Calculated properties

GGA-PBEsol gives Mn substituting for Fe in EuFe4P12 (Im-3) (1 in 8) an energy of substitution of 0.82 eV.
r2SCAN meta-GGA predicts that zinc incorporated on the gold sublattice (12-fold site) in Cu₂Au₇ (P6̄2m) (1 out of 21) has an energy of substitution of -0.59 eV.
optPBE-vdW gives iridium incorporated on the ruthenium sublattice in Al₄Ni₃Ru (Cmmm) (1 out of 4) an energy of substitution of -0.40 eV.
HSE06 hybrid DFT gives hafnium incorporated on the ytterbium sublattice (9-fold site) in Ag₃Yb₅ (Fmmm) (1 out of 20) (remark: doubtful: it includes the strain energy of another functional's geometry) an energy of substitution of 1.85 eV.
HSE06 hybrid DFT gives selenium incorporated on the phosphorus sublattice in HgAsP (R3m) (1 out of 16) (remark: doubtful: it includes the strain energy of another functional's geometry) an energy of substitution of 2.01 eV.
GGA-PBEsol gives niobium incorporated on the silver sublattice in beta-silver aluminate (1 out of 8) (remark: doubtful) an energy of substitution of 0.31 eV.
GGA-PBEsol gives boron incorporated on the oxygen sublattice in Sc₆Y₂O (Fm3̄m) (1 out of 4) an energy of substitution of 5.41 eV.
HSE06 hybrid DFT gives tin incorporated on the arsenic sublattice in Y₄AsSb₃ (Cmmm) (1 out of 4) (remark: doubtful: it includes the strain energy of another functional's geometry) an energy of substitution of 2.31 eV.
HSE06 hybrid DFT gives cadmium incorporated on the gallium sublattice in GaMg₂Ba₂ (P1̄) (1 out of 6) an energy of substitution of 0.29 eV.
HSE06 hybrid DFT predicts that arsenic incorporated on the phosphorus sublattice in La₈P₃NS₃ (R3̄m) (1 out of 6) (remark: doubtful: it includes the strain energy of another functional's geometry) has an energy of substitution of 0.16 eV.
DFT-LDA predicts that lithium incorporated on the gallium sublattice (site 2 of 3) in Ga₇Te₁₀ (R32) (1 out of 14) (remark: doubtful: it includes the strain energy of another functional's geometry) has an energy of substitution of -0.82 eV.
r2SCAN+SOC predicts that tungsten incorporated on the niobium sublattice in MoNb₂Zr₃N₆ (P6̄m2) (1 out of 8) (remark: doubtful: it includes the strain energy of another functional's geometry) has an energy of substitution of 2.26 eV.
MACE-MPA-0 (machine-learned potential) gives palladium incorporated on the platinum sublattice in Pt₄LaCa (F4̄3m) (1 out of 16) an energy of substitution of 0.35 eV.
HSE06 hybrid DFT predicts that Br substituting for Se in Y5NiSe4 (I4/m) (1 in 12) has an energy of substitution of 1.28 eV.
OFR2 gives lead incorporated on the indium sublattice (6-fold site) in inverse spinel magnesium indium oxide (Imma) (1 out of 8) (remark: doubtful: it includes the strain energy of another functional's geometry) an energy of substitution of 2.54 eV.
MACE-MPA-0 (machine-learned potential) gives Cu substituting for Cd (next to 3 S and 1 Se) in MgCd3S3Se (P1) (1 in 12) an energy of substitution of 0.96 eV.
GGA-PBEsol gives nitrogen incorporated on the sulfur sublattice (site 1 of 2) in In₃Se₂S₂ (R3m) (1 out of 8) an energy of substitution of 1.33 eV.
r2SCAN meta-GGA gives indium incorporated on the magnesium sublattice in MgCaP (I4/mmm) (1 out of 10) an energy of substitution of 0.71 eV.
vdW-DF3-opt1 predicts that lanthanum incorporated on the yttrium sublattice in ScY₄Se₄ (I4/m) (1 out of 16) (remark: doubtful: it includes the strain energy of another functional's geometry) has an energy of substitution of -0.05 eV.
r2SCAN meta-GGA predicts that arsenic incorporated on the phosphorus sublattice in a sheet of AgP₂F₁₂ (1 out of 6) has an energy of substitution of 2.99 eV.
r2SCAN+D3(BJ) gives tin incorporated on the antimony sublattice (next to 4 In) in Ga₃In₃As₄Sb₂ (Pmm2) (1 out of 4) (remark: doubtful) an energy of substitution of 0.66 eV.
GGA-PBEsol predicts that S substituting for N (site 4 of 6) in ScGa2Al3N6 (P3m1) (1 in 18) has an energy of substitution of 2.60 eV.
MACE-MPA-0 (machine-learned potential) predicts that nitrogen incorporated on the oxygen sublattice in AlSr₃O (Pm3̄m) (1 out of 8) has an energy of substitution of 4.14 eV.
r2SCAN+D3(BJ)-ATM predicts that Ge substituting for Bi in BaBi2Al2O7 (R32) (1 in 8) has an energy of substitution of -0.20 eV.
HSE06 hybrid DFT predicts that Ba substituting for Sr in α-SrCN2 (Pnma) (1 in 8) has an energy of substitution of 0.19 eV.
vdW-DF2 gives Nb substituting for Ti in TiCo2Ga (Fm-3m) (1 in 8) (remark: doubtful: it includes the strain energy of another functional's geometry) an energy of substitution of 0.80 eV.
DFT-LDA predicts that rhodium incorporated on the cobalt sublattice in CoIrSrSi₂ (I4̄m2) (1 out of 5) (remark: doubtful: it includes the strain energy of another functional's geometry) has an energy of substitution of -0.92 eV.
optB88-vdW predicts that sulfur incorporated on the boron sublattice in RhIrBaB₂ (I4̄m2) (1 out of 10) (remark: doubtful: it includes the strain energy of another functional's geometry) has an energy of substitution of -0.40 eV.
r2SCAN+D3(BJ) predicts that zirconium incorporated on the vanadium sublattice (next to 3 F and 3 O) in V₄O₃F₅ (Imm2) (1 out of 12) has an energy of substitution of -1.92 eV.
GGA-PBEsol gives lead incorporated on the aluminum sublattice in AlGa₄As₅ (I4̄) (1 out of 4) (remark: doubtful) an energy of substitution of 1.77 eV.
GGA-PBEsol predicts that lead incorporated on the gallium sublattice (5-fold site) in Ga₃CuEu (I4mm) (1 out of 15) (remark: not the ground state) has an energy of substitution of 0.90 eV.
r2SCAN meta-GGA gives erbium incorporated on the vanadium sublattice (12-fold site) in V₃B₂ (P4/mbm) (1 out of 18) (remark: doubtful: it includes the strain energy of another functional's geometry) an energy of substitution of 4.09 eV.